## H₂Na₂OSe in No. 6
LDA results
mean distance between the Se site and its first-shell neighbors: 1.498 angstrom